Computed values

With HSE06, we obtain for PbBaGeO4 (space group P2_12_12_1, No. 19) a net moment of 0.0 μB per atom.